Relaxed structures from a DFT study of these cases:
- a Ga vacancy with added 3 H near the interface of pseudomorphic Al0.25Ga0.75N on GaN(0001)
- a Ga vacancy near the interface of pseudomorphic Al0.25Ga0.75N on GaN(0001)

They can include metastable forms and reference structures, such as a clean host or a free molecule. Learned potentials proposed many of the starting structures, and made any amorphous part.

A periodic cell (Al20Ga139H3N160, charge +1, net moment 1 μB), relaxed in HSE06:
322
Lattice="12.7344 0 0 0 11.0283 0 0 0 25.7721" pbc="T T T"
N -0.001 1.84 0.715
N 3.183 1.838 0.671
N 6.366 1.84 0.716
N 9.55 1.838 0.672
N 1.589 4.594 0.716
N 4.777 4.594 0.716
N 7.956 4.594 0.716
N 11.143 4.594 0.716
N -0.001 7.352 0.672
N 3.183 7.354 0.716
N 6.367 7.352 0.671
N 9.55 7.354 0.716
N 1.593 10.108 0.715
N 4.773 10.108 0.716
N 7.96 10.108 0.717
N 11.14 10.108 0.716
Ga 1.596 0.922 1.341
Ga 4.769 0.922 1.342
Ga 7.963 0.922 1.343
Ga 11.137 0.922 1.342
Ga 3.182 3.67 1.342
Ga 9.55 3.67 1.342
Ga 1.586 6.436 1.342
Ga 4.779 6.436 1.342
Ga 7.953 6.436 1.343
Ga 11.147 6.436 1.342
Ga -0.001 9.185 1.342
Ga 6.366 9.184 1.342
Ga -0.001 3.676 1.355
Ga 6.366 3.676 1.355
Ga 3.182 9.19 1.355
Ga 9.55 9.19 1.355
N 1.592 0.92 3.296
N 4.772 0.92 3.296
N 7.96 0.92 3.297
N 11.139 0.92 3.296
N 3.183 3.674 3.296
N 6.366 3.676 3.305
N 9.549 3.674 3.297
N 12.733 3.676 3.304
N 1.589 6.434 3.296
N 4.776 6.434 3.297
N 7.956 6.434 3.297
N 11.143 6.434 3.297
N 3.183 9.19 3.304
N 6.366 9.188 3.297
N 9.55 9.19 3.305
N 12.733 9.188 3.296
Ga -0.001 1.837 3.932
Ga 3.182 1.838 3.935
Ga 6.366 1.837 3.933
Ga 9.55 1.838 3.936
Ga 1.592 4.596 3.932
Ga 4.774 4.596 3.933
Ga 7.959 4.596 3.934
Ga 11.14 4.596 3.933
Ga -0.001 7.352 3.936
Ga 3.183 7.351 3.933
Ga 6.366 7.352 3.937
Ga 9.55 7.351 3.934
Ga 1.59 10.11 3.932
Ga 4.775 10.11 3.933
Ga 7.957 10.109 3.933
Ga 11.142 10.11 3.933
N -0.001 1.838 5.888
N 3.183 1.838 5.89
N 6.366 1.838 5.889
N 9.55 1.838 5.891
N 1.591 4.595 5.888
N 4.774 4.595 5.89
N 7.958 4.596 5.891
N 11.141 4.595 5.89
N 3.183 7.352 5.889
N 6.367 7.352 5.892
N 9.549 7.352 5.891
N 12.733 7.352 5.891
N 1.59 10.11 5.888
N 4.775 10.109 5.889
N 7.958 10.109 5.89
N 11.142 10.109 5.889
Ga 1.59 0.919 6.521
Ga 4.774 0.919 6.521
Ga 7.957 0.919 6.521
Ga 11.142 0.919 6.521
Ga -0.001 3.676 6.521
Ga 3.182 3.676 6.521
Ga 6.366 3.676 6.523
Ga 9.549 3.677 6.523
Ga 1.591 6.433 6.521
Ga 4.774 6.433 6.523
Ga 7.958 6.433 6.524
Ga 11.141 6.433 6.523
Ga -0.001 9.191 6.521
Ga 3.182 9.19 6.521
Ga 6.366 9.19 6.523
Ga 9.55 9.19 6.523
N 1.59 0.919 8.478
N 4.774 0.919 8.479
N 7.957 0.919 8.479
N 11.142 0.919 8.479
N 3.182 3.676 8.478
N 6.367 3.676 8.484
N 9.549 3.677 8.482
N 12.733 3.676 8.481
N 1.59 6.433 8.478
N 4.774 6.433 8.481
N 7.958 6.433 8.484
N 11.14 6.433 8.481
N -0.001 9.191 8.479
N 3.182 9.191 8.48
N 6.366 9.19 8.482
N 9.55 9.19 8.484
Ga -0.001 1.837 9.11
Ga 3.182 1.838 9.107
Ga 6.366 1.836 9.11
Ga 9.55 1.837 9.107
Ga 1.592 4.596 9.11
Ga 4.772 4.595 9.109
Ga 7.959 4.595 9.113
Ga 11.141 4.595 9.11
Ga 0 7.353 9.107
Ga 3.181 7.352 9.108
Ga 6.366 7.352 9.11
Ga 9.55 7.351 9.113
Ga 1.589 10.111 9.11
Ga 4.774 10.111 9.109
Ga 7.957 10.111 9.109
Ga 11.144 10.11 9.109
N 0 1.836 11.07
N 3.181 1.839 11.065
N 6.365 1.834 11.071
N 9.55 1.837 11.066
N 1.593 4.596 11.07
N 4.77 4.595 11.07
N 7.96 4.596 11.079
N 11.14 4.596 11.071
N 9.549 7.35 11.079
N 0 7.353 11.065
N 3.181 7.351 11.069
N 6.366 7.352 11.074
N 1.588 10.111 11.07
N 4.774 10.112 11.069
N 7.956 10.112 11.071
N 11.145 10.111 11.07
Ga 1.592 0.92 11.702
Ga 4.769 0.921 11.7
Ga 7.96 0.921 11.702
Ga 11.142 0.921 11.701
Ga 0.001 3.675 11.691
Ga 3.18 3.673 11.702
Ga 6.361 3.673 11.687
Ga 9.554 3.671 11.698
Ga 1.588 6.433 11.7
Ga 4.769 6.432 11.696
Ga 7.956 6.434 11.702
Ga 11.149 6.433 11.698
Ga 0 9.189 11.701
Ga 3.18 9.191 11.69
Ga 6.364 9.195 11.696
Ga 9.551 9.196 11.687
N -0.001 3.677 13.644
N 6.362 3.672 13.643
N 3.181 9.19 13.643
N 9.551 9.195 13.643
N 1.62 0.937 13.667
N 4.741 0.937 13.666
N 7.988 0.936 13.67
N 11.114 0.937 13.666
N 3.181 3.642 13.668
N 9.553 3.638 13.668
N 1.56 6.449 13.665
N 4.798 6.448 13.663
N 11.175 6.449 13.667
N 7.928 6.45 13.693
N 0 9.156 13.667
N 6.364 9.162 13.663
Ga 7.956 4.583 14.244
Al 6.352 7.36 14.222
Ga 9.559 7.359 14.244
Ga 0.002 1.841 14.278
Al 3.179 1.839 14.265
Ga 6.362 1.833 14.275
Al 9.554 1.831 14.263
Ga 1.589 4.595 14.278
Ga 4.772 4.592 14.276
Ga 11.147 4.593 14.275
Al 0.005 7.354 14.262
Ga 3.176 7.355 14.274
Ga 1.592 10.111 14.28
Ga 4.766 10.113 14.274
Ga 7.959 10.11 14.276
Ga 11.147 10.113 14.275
N 6.259 7.414 16.137
N 3.179 1.841 16.164
N 9.557 1.82 16.163
N 0.004 1.878 16.239
N 6.357 1.851 16.238
N 7.926 4.438 16.216
N 1.561 4.581 16.24
N 4.802 4.576 16.242
N 11.174 4.577 16.241
N 0.014 7.357 16.161
N 3.173 7.39 16.237
N 9.668 7.455 16.216
N 1.622 10.095 16.24
N 4.732 10.097 16.237
N 7.989 10.09 16.242
N 11.128 10.103 16.237
H 7.07 6.949 16.521
H 7.937 5.376 16.597
H 8.863 6.972 16.595
Ga 1.597 0.924 16.845
Ga 4.75 0.92 16.844
Ga 7.965 0.925 16.847
Ga 11.152 0.924 16.845
Al 0.009 3.674 16.841
Ga 3.171 3.664 16.846
Ga 1.586 6.437 16.844
Ga 0.008 9.185 16.846
Al 3.175 9.192 16.841
Al 6.319 3.627 16.853
Ga 9.595 3.623 16.855
Ga 4.728 6.42 16.857
Ga 11.21 6.422 16.855
Ga 6.351 9.237 16.857
Al 9.57 9.251 16.853
N -0.001 3.677 18.733
N 6.36 3.669 18.736
N 3.181 9.19 18.734
N 9.553 9.198 18.736
N 1.623 0.939 18.802
N 4.737 0.938 18.802
N 7.99 0.937 18.804
N 11.114 0.938 18.802
N 3.182 3.64 18.803
N 9.557 3.63 18.803
N 11.184 6.449 18.803
N 1.559 6.45 18.802
N 4.798 6.451 18.802
N 0 9.152 18.803
N 6.361 9.161 18.802
N 7.929 6.449 19.036
Ga 0.003 1.848 19.414
Al 3.179 1.84 19.412
Ga 6.361 1.832 19.418
Al 9.555 1.826 19.416
Ga 7.953 4.527 19.43
Ga 1.584 4.591 19.414
Ga 4.775 4.588 19.421
Ga 11.155 4.587 19.421
Al 0.011 7.355 19.416
Ga 3.17 7.364 19.418
Al 6.307 7.386 19.432
Ga 9.606 7.39 19.43
Ga 1.597 10.109 19.413
Ga 4.754 10.114 19.418
Ga 7.964 10.108 19.421
Ga 11.148 10.114 19.418
N 3.183 1.838 21.299
N 9.551 1.836 21.3
N 0 7.352 21.3
N 6.361 7.355 21.308
N 0 1.876 21.368
N 6.365 1.873 21.369
N 1.559 4.577 21.368
N 4.807 4.576 21.37
N 7.927 4.569 21.376
N 11.174 4.576 21.37
N 3.183 7.389 21.369
N 9.556 7.392 21.377
N 1.623 10.091 21.367
N 4.742 10.091 21.369
N 7.99 10.09 21.37
N 11.111 10.091 21.369
Ga 1.599 0.923 21.978
Ga 4.763 0.924 21.981
Ga 7.966 0.925 21.982
Ga 11.137 0.924 21.981
Al 0.002 3.675 21.98
Ga 3.18 3.665 21.98
Al 6.36 3.671 21.985
Ga 9.557 3.661 21.986
Ga 1.583 6.436 21.981
Ga 4.774 6.433 21.987
Ga 7.951 6.437 21.981
Ga 11.158 6.434 21.986
Ga 0.001 9.182 21.98
Al 3.181 9.191 21.98
Ga 6.365 9.191 21.987
Al 9.552 9.198 21.985
N 1.625 0.939 23.93
N 4.74 0.939 23.931
N 7.992 0.939 23.932
N 11.108 0.939 23.931
N 3.183 3.636 23.931
N 9.55 3.636 23.933
N -0.001 3.676 23.869
N 6.366 3.675 23.871
N 1.557 6.453 23.931
N 4.808 6.452 23.933
N 7.924 6.452 23.929
N 11.176 6.452 23.933
N -0.001 9.15 23.931
N 3.183 9.19 23.869
N 6.366 9.151 23.933
N 9.55 9.191 23.871
Ga 0 1.843 24.538
Al 3.182 1.838 24.547
Ga 6.366 1.842 24.541
Al 9.55 1.837 24.549
Ga 1.586 4.592 24.539
Ga 4.778 4.591 24.541
Ga 7.953 4.591 24.54
Ga 11.148 4.591 24.541
Al 0 7.353 24.549
Ga 3.182 7.358 24.54
Al 6.366 7.352 24.548
Ga 9.55 7.357 24.54
Ga 1.596 10.107 24.538
Ga 4.768 10.107 24.54
Ga 7.963 10.107 24.542
Ga 11.139 10.107 24.54

A periodic cell (Al20Ga139H3N160), relaxed in HSE06:
322
Lattice="12.7344 0 0 0 11.0283 0 0 0 25.7721" pbc="T T T"
N 0 1.842 0.715
N 3.183 1.84 0.671
N 6.367 1.842 0.715
N 9.551 1.84 0.67
N 1.59 4.596 0.715
N 4.777 4.596 0.714
N 7.957 4.596 0.711
N 11.144 4.596 0.714
N 0 7.354 0.67
N 3.183 7.356 0.715
N 6.367 7.354 0.667
N 9.55 7.356 0.711
N 1.594 10.11 0.715
N 4.773 10.11 0.715
N 7.961 10.11 0.714
N 11.141 10.11 0.715
Ga 1.596 0.924 1.336
Ga 4.771 0.923 1.336
Ga 7.963 0.923 1.335
Ga 11.137 0.923 1.336
Ga -0.001 3.678 1.349
Ga 3.184 3.673 1.336
Ga 6.368 3.679 1.347
Ga 9.55 3.673 1.334
Ga 1.587 6.438 1.336
Ga 4.781 6.438 1.334
Ga 7.954 6.438 1.333
Ga 11.146 6.438 1.334
Ga -0.001 9.186 1.336
Ga 3.184 9.192 1.349
Ga 6.367 9.185 1.334
Ga 9.55 9.191 1.347
N 1.593 0.922 3.295
N 4.773 0.922 3.295
N 7.96 0.922 3.294
N 11.14 0.922 3.294
N -0.001 3.678 3.303
N 3.183 3.676 3.295
N 6.367 3.678 3.302
N 9.55 3.676 3.293
N 1.59 6.436 3.295
N 4.777 6.436 3.294
N 7.957 6.436 3.293
N 11.144 6.436 3.293
N 0 9.19 3.295
N 3.183 9.192 3.303
N 6.367 9.19 3.294
N 9.55 9.192 3.302
Ga -0.001 1.839 3.929
Ga 3.184 1.84 3.932
Ga 6.367 1.839 3.928
Ga 9.55 1.84 3.932
Ga 1.592 4.597 3.929
Ga 4.775 4.598 3.929
Ga 7.96 4.598 3.928
Ga 11.141 4.598 3.928
Ga -0.001 7.354 3.932
Ga 3.184 7.353 3.929
Ga 6.367 7.354 3.932
Ga 9.55 7.353 3.928
Ga 1.591 10.111 3.929
Ga 4.777 10.111 3.929
Ga 7.958 10.111 3.928
Ga 11.143 10.111 3.929
N 0 1.839 5.887
N 3.184 1.84 5.889
N 6.367 1.84 5.887
N 9.55 1.84 5.889
N 1.592 4.597 5.887
N 4.775 4.597 5.887
N 7.959 4.597 5.887
N 11.142 4.597 5.887
N -0.001 7.354 5.889
N 3.184 7.353 5.887
N 6.367 7.354 5.889
N 9.55 7.353 5.887
N 1.591 10.111 5.887
N 4.776 10.111 5.887
N 7.959 10.111 5.887
N 11.142 10.111 5.887
Ga 1.591 0.921 6.521
Ga 4.776 0.921 6.521
Ga 7.958 0.921 6.521
Ga 11.143 0.921 6.521
Ga -0.001 3.678 6.52
Ga 3.183 3.678 6.521
Ga 6.367 3.678 6.521
Ga 9.55 3.679 6.522
Ga 1.592 6.435 6.521
Ga 4.775 6.435 6.522
Ga 7.959 6.435 6.522
Ga 11.142 6.435 6.522
Ga 0 9.192 6.521
Ga 3.183 9.192 6.52
Ga 6.367 9.192 6.522
Ga 9.55 9.192 6.521
N 1.591 0.921 8.478
N 4.775 0.921 8.478
N 7.958 0.921 8.478
N 11.142 0.921 8.478
N -0.001 3.678 8.48
N 3.183 3.678 8.478
N 6.367 3.678 8.482
N 9.55 3.678 8.48
N 1.591 6.435 8.478
N 4.775 6.435 8.48
N 7.959 6.435 8.481
N 11.141 6.435 8.48
N 0 9.192 8.478
N 3.183 9.192 8.48
N 6.367 9.192 8.48
N 9.55 9.191 8.482
Ga 0 1.839 9.113
Ga 3.183 1.84 9.11
Ga 6.367 1.838 9.113
Ga 9.55 1.839 9.111
Ga 1.593 4.597 9.113
Ga 4.774 4.597 9.113
Ga 7.96 4.597 9.115
Ga 11.142 4.597 9.113
Ga 0 7.354 9.11
Ga 3.183 7.353 9.112
Ga 6.367 7.354 9.113
Ga 9.55 7.353 9.115
Ga 1.59 10.112 9.113
Ga 4.775 10.112 9.112
Ga 7.958 10.112 9.113
Ga 11.144 10.112 9.113
N 0.001 1.838 11.071
N 3.183 1.84 11.065
N 6.367 1.836 11.071
N 9.551 1.839 11.066
N 1.594 4.598 11.07
N 4.772 4.597 11.071
N 7.961 4.598 11.077
N 11.141 4.598 11.072
N 0 7.354 11.065
N 3.183 7.352 11.07
N 6.368 7.354 11.072
N 9.55 7.351 11.077
N 1.589 10.113 11.071
N 4.776 10.113 11.07
N 7.957 10.113 11.071
N 11.146 10.113 11.071
Ga 1.593 0.922 11.709
Ga 4.771 0.922 11.707
Ga 7.961 0.923 11.709
Ga 11.142 0.922 11.707
Ga 0.001 3.678 11.697
Ga 3.182 3.675 11.708
Ga 6.364 3.676 11.696
Ga 9.553 3.674 11.707
Ga 1.589 6.435 11.706
Ga 4.773 6.434 11.705
Ga 7.957 6.436 11.709
Ga 11.147 6.435 11.707
Ga 0.001 9.19 11.708
Ga 3.182 9.192 11.697
Ga 6.366 9.194 11.705
Ga 9.551 9.195 11.696
N 0 3.679 13.646
N 6.365 3.676 13.646
N 3.182 9.191 13.645
N 9.552 9.194 13.646
N 1.622 0.938 13.669
N 4.742 0.939 13.667
N 7.989 0.938 13.67
N 11.115 0.939 13.667
N 3.183 3.643 13.67
N 9.551 3.642 13.67
N 1.562 6.451 13.666
N 4.802 6.451 13.666
N 7.929 6.452 13.688
N 11.174 6.452 13.669
N 0.001 9.157 13.669
N 6.365 9.161 13.666
Al 6.36 7.358 14.246
Ga 0.001 1.843 14.287
Al 3.182 1.841 14.273
Ga 6.364 1.837 14.285
Al 9.553 1.836 14.272
Ga 1.59 4.597 14.287
Ga 4.775 4.595 14.287
Ga 7.957 4.592 14.269
Ga 11.145 4.595 14.287
Al 0.004 7.355 14.271
Ga 3.179 7.356 14.285
Ga 9.554 7.357 14.269
Ga 1.593 10.111 14.288
Ga 4.769 10.113 14.285
Ga 7.96 10.111 14.287
Ga 11.145 10.114 14.285
N 6.263 7.414 16.143
N 3.18 1.842 16.168
N 9.559 1.822 16.166
N 0.004 1.879 16.243
N 6.356 1.853 16.241
N 7.926 4.44 16.221
N 1.561 4.583 16.243
N 4.802 4.577 16.244
N 11.175 4.578 16.243
N 0.016 7.358 16.165
N 3.173 7.391 16.241
N 9.668 7.459 16.22
N 1.623 10.097 16.244
N 4.733 10.1 16.241
N 7.99 10.093 16.244
N 11.129 10.107 16.241
H 7.041 6.966 16.622
H 7.936 5.349 16.682
H 8.886 6.996 16.681
Al 0.006 3.677 16.848
Al 3.179 9.193 16.849
Ga 1.599 0.926 16.852
Ga 4.754 0.921 16.855
Ga 7.966 0.926 16.855
Ga 11.149 0.927 16.855
Al 6.326 3.633 16.865
Ga 9.588 3.63 16.87
Ga 3.175 3.667 16.854
Ga 1.586 6.441 16.855
Ga 4.738 6.426 16.871
Ga 11.201 6.427 16.87
Ga 0.007 9.185 16.854
Ga 6.354 9.229 16.87
Al 9.57 9.247 16.865
N 0.001 3.678 18.738
N 6.361 3.671 18.741
N 3.183 9.192 18.738
N 9.555 9.199 18.741
N 1.624 0.94 18.807
N 4.741 0.938 18.809
N 7.991 0.939 18.807
N 11.112 0.939 18.809
N 3.182 3.64 18.808
N 9.555 3.635 18.809
N 1.56 6.455 18.809
N 4.803 6.453 18.809
N 7.925 6.454 18.807
N 11.182 6.453 18.809
N 0.002 9.155 18.808
N 6.365 9.159 18.809
Ga 0 1.849 19.416
Al 3.183 1.84 19.415
Ga 6.369 1.848 19.42
Al 9.55 1.84 19.418
Ga 1.584 4.595 19.416
Ga 4.785 4.593 19.418
Ga 7.952 4.642 19.386
Ga 11.147 4.595 19.417
Al 6.405 7.332 19.392
Ga 9.508 7.337 19.386
Ga 3.186 7.363 19.42
Al 12.733 7.355 19.418
Ga 1.599 10.107 19.415
Ga 4.768 10.104 19.42
Ga 7.967 10.103 19.418
Ga 11.136 10.104 19.42
N 3.183 1.841 21.303
N 9.552 1.837 21.304
N 0.002 7.355 21.305
N 6.359 7.359 21.3
N 0.001 1.878 21.372
N 6.366 1.874 21.374
N 1.559 4.579 21.372
N 4.807 4.578 21.372
N 7.927 4.569 21.368
N 11.175 4.578 21.372
N 3.181 7.392 21.374
N 9.558 7.395 21.368
N 1.624 10.093 21.372
N 4.74 10.094 21.374
N 7.991 10.092 21.372
N 11.113 10.094 21.374
Ga 7.952 6.439 21.949
Ga 1.599 0.926 21.976
Ga 4.767 0.925 21.977
Ga 7.967 0.923 21.976
Ga 11.135 0.925 21.977
Ga 3.184 3.67 21.976
Al 6.372 3.679 21.972
Ga 9.545 3.671 21.97
Al 12.733 3.679 21.977
Ga 1.584 6.439 21.977
Ga 4.786 6.442 21.973
Ga 11.145 6.443 21.971
Ga 0 9.183 21.977
Al 3.183 9.192 21.978
Ga 6.366 9.179 21.973
Al 9.552 9.187 21.973
N 1.626 0.941 23.933
N 4.74 0.941 23.933
N 7.993 0.941 23.933
N 11.109 0.941 23.933
N 3.183 3.638 23.932
N 9.551 3.638 23.931
N 0 3.678 23.87
N 6.366 3.677 23.868
N 1.557 6.454 23.933
N 4.808 6.454 23.932
N 7.924 6.455 23.922
N 11.178 6.454 23.931
N 0 9.152 23.933
N 3.183 9.192 23.871
N 6.367 9.153 23.932
N 9.551 9.193 23.869
Ga 0 1.845 24.533
Al 3.184 1.84 24.543
Ga 6.367 1.846 24.532
Al 9.551 1.841 24.541
Ga 1.587 4.594 24.533
Ga 4.78 4.595 24.531
Ga 7.954 4.597 24.525
Ga 11.146 4.595 24.53
Al -0.001 7.353 24.542
Ga 3.184 7.358 24.533
Al 6.369 7.353 24.536
Ga 9.548 7.357 24.525
Ga 1.596 10.108 24.534
Ga 4.772 10.108 24.533
Ga 7.963 10.108 24.531
Ga 11.137 10.108 24.532

A periodic cell (Al20Ga139H3N160, charge +2), relaxed in HSE06:
322
Lattice="12.7344 0 0 0 11.0283 0 0 0 25.7721" pbc="T T T"
N 0.001 1.839 0.714
N 3.185 1.836 0.669
N 6.368 1.839 0.713
N 9.551 1.837 0.67
N 1.591 4.592 0.714
N 4.779 4.592 0.712
N 7.958 4.593 0.712
N 11.144 4.593 0.715
N 0 7.35 0.67
N 3.185 7.352 0.713
N 6.368 7.35 0.667
N 9.55 7.353 0.712
N 1.594 10.106 0.714
N 4.775 10.106 0.712
N 7.961 10.106 0.713
N 11.141 10.106 0.714
Ga 1.598 0.92 1.334
Ga 4.772 0.92 1.333
Ga 7.966 0.921 1.334
Ga 11.139 0.92 1.334
Ga 0.001 3.674 1.348
Ga 3.184 3.668 1.334
Ga 6.369 3.674 1.347
Ga 9.552 3.669 1.334
Ga 1.587 6.434 1.334
Ga 4.782 6.434 1.333
Ga 7.955 6.434 1.334
Ga 11.148 6.435 1.335
Ga 0.001 9.184 1.335
Ga 3.185 9.188 1.346
Ga 6.369 9.182 1.333
Ga 9.553 9.189 1.347
N 1.595 0.918 3.292
N 4.775 0.918 3.291
N 7.962 0.918 3.292
N 11.141 0.919 3.292
N 0.001 3.675 3.301
N 3.185 3.673 3.292
N 6.369 3.675 3.3
N 9.551 3.673 3.293
N 1.591 6.433 3.293
N 4.779 6.433 3.292
N 7.958 6.433 3.292
N 11.145 6.433 3.293
N 0.001 9.187 3.293
N 3.185 9.188 3.3
N 6.368 9.186 3.292
N 9.551 9.188 3.3
Ga -0.001 1.835 3.93
Ga 3.183 1.836 3.932
Ga 6.366 1.835 3.93
Ga 9.55 1.836 3.933
Ga 1.592 4.594 3.93
Ga 4.774 4.594 3.93
Ga 7.959 4.594 3.931
Ga 11.141 4.594 3.931
Ga 3.183 7.349 3.93
Ga 9.55 7.349 3.931
Ga -0.001 7.35 3.933
Ga 6.367 7.35 3.934
Ga 1.59 10.108 3.929
Ga 4.776 10.108 3.93
Ga 7.957 10.108 3.93
Ga 11.143 10.108 3.93
N 0.002 1.835 5.885
N 3.186 1.835 5.886
N 6.37 1.835 5.885
N 9.553 1.836 5.887
N 1.595 4.592 5.885
N 4.778 4.593 5.885
N 7.961 4.593 5.886
N 11.144 4.593 5.886
N 0.002 7.349 5.887
N 3.186 7.349 5.885
N 6.37 7.349 5.888
N 9.552 7.349 5.886
N 1.594 10.106 5.884
N 4.778 10.107 5.885
N 7.961 10.107 5.885
N 11.145 10.107 5.885
Ga 1.595 0.916 6.524
Ga 4.779 0.916 6.524
Ga 7.962 0.916 6.524
Ga 11.147 0.916 6.524
Ga 0.003 3.673 6.524
Ga 3.187 3.674 6.524
Ga 6.371 3.674 6.525
Ga 9.554 3.674 6.526
Ga 1.595 6.43 6.524
Ga 4.779 6.43 6.526
Ga 7.963 6.43 6.527
Ga 11.145 6.43 6.526
Ga 0.004 9.188 6.524
Ga 3.187 9.188 6.524
Ga 6.371 9.188 6.525
Ga 9.555 9.188 6.525
N 1.593 0.918 8.476
N 4.777 0.918 8.476
N 7.96 0.918 8.477
N 11.144 0.918 8.477
N 0.001 3.676 8.478
N 3.185 3.676 8.476
N 6.369 3.675 8.481
N 9.551 3.676 8.479
N 1.593 6.432 8.476
N 4.777 6.432 8.479
N 7.96 6.432 8.481
N 11.143 6.433 8.479
N 0.001 9.19 8.476
N 3.185 9.19 8.478
N 6.368 9.189 8.479
N 9.552 9.189 8.481
Ga 0.001 1.836 9.116
Ga 3.183 1.837 9.114
Ga 6.367 1.835 9.117
Ga 9.551 1.836 9.114
Ga 1.593 4.594 9.116
Ga 4.774 4.594 9.116
Ga 7.96 4.594 9.12
Ga 11.142 4.594 9.117
Ga 9.551 7.35 9.119
Ga 0.001 7.352 9.114
Ga 3.183 7.35 9.116
Ga 6.367 7.351 9.117
Ga 1.591 10.109 9.116
Ga 4.775 10.109 9.116
Ga 7.958 10.109 9.116
Ga 11.145 10.109 9.116
N 0.001 1.836 11.07
N 3.183 1.838 11.065
N 6.367 1.834 11.071
N 9.551 1.837 11.066
N 1.594 4.596 11.07
N 4.772 4.595 11.071
N 7.961 4.596 11.078
N 11.141 4.596 11.071
N 9.55 7.349 11.078
N 0 7.352 11.065
N 3.182 7.35 11.07
N 6.367 7.352 11.073
N 1.589 10.111 11.07
N 4.776 10.111 11.07
N 7.957 10.112 11.071
N 11.146 10.111 11.071
Ga 1.594 0.92 11.711
Ga 4.771 0.921 11.709
Ga 7.961 0.921 11.711
Ga 11.143 0.92 11.709
Ga 0.002 3.675 11.699
Ga 3.182 3.673 11.711
Ga 6.364 3.673 11.697
Ga 9.554 3.671 11.708
Ga 1.59 6.433 11.709
Ga 4.772 6.432 11.706
Ga 7.957 6.434 11.711
Ga 11.149 6.433 11.708
Ga 0.001 9.188 11.71
Ga 3.182 9.191 11.699
Ga 6.366 9.193 11.706
Ga 9.552 9.194 11.697
N 6.363 3.675 13.647
N 12.733 3.678 13.647
N 3.181 9.191 13.646
N 9.551 9.195 13.647
N 1.62 0.938 13.67
N 4.741 0.938 13.668
N 7.987 0.937 13.672
N 11.114 0.938 13.668
N 3.181 3.643 13.671
N 9.551 3.641 13.671
N 1.56 6.45 13.667
N 4.799 6.45 13.667
N 7.928 6.451 13.692
N 11.173 6.451 13.67
N -0.001 9.157 13.67
N 6.364 9.162 13.667
Al 6.355 7.359 14.239
Ga 0.001 1.842 14.287
Al 3.179 1.84 14.273
Ga 6.362 1.835 14.285
Al 9.553 1.834 14.271
Ga 1.589 4.596 14.287
Ga 4.772 4.594 14.286
Ga 7.956 4.588 14.261
Ga 11.145 4.595 14.285
Al 0.003 7.355 14.271
Ga 3.176 7.356 14.284
Ga 9.555 7.358 14.261
Ga 1.592 10.112 14.288
Ga 4.766 10.114 14.284
Ga 7.959 10.111 14.286
Ga 11.146 10.114 14.285
N 6.26 7.414 16.145
N 3.177 1.842 16.169
N 9.556 1.822 16.168
N 0.002 1.879 16.244
N 6.355 1.853 16.243
N 7.924 4.441 16.222
N 1.559 4.583 16.244
N 4.8 4.577 16.247
N 11.172 4.579 16.246
N 0.012 7.358 16.167
N 3.171 7.391 16.241
N 9.665 7.457 16.222
N 1.62 10.097 16.244
N 4.731 10.099 16.241
N 7.987 10.092 16.247
N 11.126 10.105 16.242
H 7.936 5.365 16.644
H 7.055 6.957 16.58
H 8.87 6.984 16.644
Al 0.005 3.676 16.846
Al 3.175 9.193 16.846
Ga 1.596 0.925 16.85
Ga 4.75 0.921 16.851
Ga 7.963 0.927 16.852
Ga 11.148 0.926 16.852
Al 6.321 3.631 16.861
Ga 9.588 3.628 16.864
Ga 3.171 3.666 16.851
Ga 1.584 6.44 16.852
Ga 4.73 6.424 16.866
Ga 11.202 6.426 16.865
Ga 0.005 9.186 16.852
Ga 6.35 9.234 16.866
Al 9.568 9.249 16.861
N 6.359 3.672 18.744
N 12.731 3.679 18.739
N 3.179 9.192 18.739
N 9.551 9.198 18.744
N 1.62 0.94 18.807
N 4.737 0.939 18.808
N 7.988 0.939 18.808
N 11.11 0.94 18.809
N 3.179 3.641 18.808
N 9.552 3.635 18.811
N 1.555 6.454 18.808
N 4.796 6.453 18.809
N 11.178 6.453 18.812
N 6.36 9.162 18.809
N 12.732 9.155 18.808
N 7.924 6.453 18.932
Al 3.178 1.84 19.412
Ga 6.362 1.841 19.417
Al 9.549 1.834 19.416
Ga 12.733 1.848 19.414
Ga 1.581 4.594 19.413
Ga 4.776 4.592 19.416
Ga 7.949 4.597 19.399
Ga 11.148 4.592 19.417
Al 0.001 7.357 19.417
Ga 3.174 7.365 19.417
Al 6.359 7.356 19.404
Ga 9.543 7.358 19.401
Ga 1.595 10.109 19.413
Ga 4.758 10.11 19.417
Ga 7.962 10.107 19.416
Ga 11.139 10.109 19.418
N 3.18 1.839 21.302
N 9.549 1.837 21.305
N -0.001 7.354 21.305
N 6.358 7.356 21.311
N 6.363 1.872 21.373
N 12.732 1.877 21.372
N 1.556 4.578 21.372
N 4.803 4.577 21.373
N 7.925 4.57 21.38
N 11.172 4.577 21.374
N 3.179 7.39 21.374
N 9.555 7.393 21.382
N 1.621 10.092 21.371
N 4.738 10.092 21.373
N 7.987 10.093 21.373
N 11.11 10.094 21.373
Ga 1.596 0.924 21.973
Ga 4.762 0.924 21.973
Ga 7.963 0.925 21.974
Ga 11.135 0.925 21.974
Ga 3.177 3.667 21.973
Al 6.359 3.672 21.972
Ga 9.551 3.665 21.973
Al 12.733 3.676 21.975
Ga 1.581 6.437 21.974
Ga 4.773 6.435 21.972
Ga 7.949 6.438 21.958
Ga 11.151 6.438 21.974
Ga -0.001 9.183 21.975
Al 3.179 9.191 21.975
Ga 6.362 9.189 21.973
Al 9.55 9.198 21.973
N 1.623 0.939 23.931
N 4.739 0.939 23.932
N 7.99 0.939 23.932
N 11.106 0.939 23.932
N 3.181 3.637 23.931
N 9.548 3.638 23.933
N 6.365 3.676 23.869
N 12.732 3.676 23.87
N 1.555 6.453 23.933
N 4.806 6.452 23.931
N 7.923 6.453 23.925
N 11.174 6.453 23.934
N 3.18 9.19 23.87
N 6.364 9.152 23.931
N 9.548 9.191 23.869
N 12.732 9.152 23.933
Al 3.18 1.838 24.539
Ga 6.364 1.841 24.529
Al 9.549 1.837 24.539
Ga 12.732 1.843 24.53
Ga 1.585 4.593 24.53
Ga 4.776 4.592 24.528
Ga 7.952 4.594 24.527
Ga 11.145 4.593 24.53
Ga 3.179 7.358 24.529
Al 6.364 7.352 24.534
Ga 9.547 7.357 24.527
Al 12.732 7.353 24.54
Ga 1.593 10.108 24.53
Ga 4.766 10.108 24.528
Ga 7.96 10.107 24.529
Ga 11.137 10.107 24.529
